Simulation summary

formula	space group	case	method	remark	result
tetragonal Ba2InO3F	P4/nmm	biaxial ε_∥ = +1%, (001) plane	PET-OMAD-S (machine-learned potential)	-	total energy per atom referenced to zero strain 1.522 meV atom⁻¹; mean biaxial stress (tension positive) 1.387 GPa
tetragonal Nb3Te2	I4/mmm	biaxial ε_∥ = +2%, (001) plane	rVV10	doubtful	total energy per atom referenced to zero strain 13.83 meV atom⁻¹
ZnInAsSe	R3m	-0.5% biaxial strain in the (0001) plane	r2SCAN meta-GGA	-	total energy per atom referenced to zero strain 0.522 meV atom⁻¹; mean biaxial stress (tension positive) -0.609 GPa
monoclinic CdN6	C2	-2.4% [100] uniaxial strain	r2SCAN meta-GGA	-	total energy per atom referenced to zero strain 0.801 meV atom⁻¹; uniaxial normal stress (compression negative) -0.718 GPa
tetragonal WGe2	I4/mmm	biaxial ε_∥ = -1%, (001) plane	SevenNet-l3i5 (machine-learned potential)	-	total energy per atom referenced to zero strain 3.376 meV atom⁻¹; mean biaxial stress (tension positive) -3.626 GPa
tetragonal ordered Ga0.2Al0.8P0.4As0.6	I-4m2	-1.5% [110] uniaxial strain	r2SCAN meta-GGA	-	total energy per atom referenced to zero strain 1.324 meV atom⁻¹; uniaxial normal stress (compression negative) -1.271 GPa
trigonal Ga9NAs8	P31m	+2.4% biaxial strain in (10-10), no Poisson relaxation	DFT (PBEsol)	-	total energy per atom referenced to zero strain 13.01 meV atom⁻¹; mean biaxial stress (tension positive) 3.921 GPa
RuPSe	P21/c	+2.25% biaxial strain in the (001) plane, other dimensions held	DFT (PBEsol)	-	total energy per atom referenced to zero strain 21.30 meV atom⁻¹; mean biaxial stress (tension positive) 8.935 GPa
fluorite CeO2	-	biaxial ε_∥ = -4.5%, (110) plane	DFT (PBEsol)	-	total energy per atom referenced to zero strain 53.65 meV atom⁻¹; mean biaxial stress (tension positive) -15.14 GPa
2H-BaNiO3	P63/mmc	biaxial ε_∥ = +0.75%, (10-10) plane	r2SCAN meta-GGA	-	total energy per atom referenced to zero strain 1.033 meV atom⁻¹; mean biaxial stress (tension positive) 1.656 GPa
monoclinic SrHfV2O8	C2/m	+0.75% [001] uniaxial strain	DFT (PBEsol)	-	total energy per atom referenced to zero strain 0.218 meV atom⁻¹; uniaxial normal stress (compression negative) 0.608 GPa
rhombohedral Cd2Fe3Si	R-3m	biaxial ε_∥ = +2.4%, (0001) plane	vdW-DF-cx	doubtful	total energy per atom referenced to zero strain 12.74 meV atom⁻¹
rhombohedral VGaF6	R-3	biaxial ε_∥ = +2.25%, (0001) plane	SevenNet-l3i5 (machine-learned potential)	-	total energy per atom referenced to zero strain 1.699 meV atom⁻¹; mean biaxial stress (tension positive) 0.925 GPa
chalcopyrite CuBSe2	I-42d	-4.5% uniaxial strain along [001], other dimensions held	PET-OMAD-S+D3(BJ) (machine-learned potential)	-	total energy per atom referenced to zero strain 14.35 meV atom⁻¹; uniaxial normal stress (compression negative) -6.535 GPa
monoclinic ScSbSe3	P21/m	+2% strain along the [100] axis, no transverse cell relaxation	PET-OMAD-S+D3(BJ) (machine-learned potential)	-	total energy per atom referenced to zero strain 2.437 meV atom⁻¹; uniaxial normal stress (compression negative) 1.597 GPa
rhombohedral Ba3Lu4O9	R3	shear strain of +0.75% between the [1-100] and [0001] directions	CHGNet 0.3.0+D3(BJ) (machine-learned potential)	-	total energy per atom referenced to zero strain 0.110 meV atom⁻¹; shear stress 0.289 GPa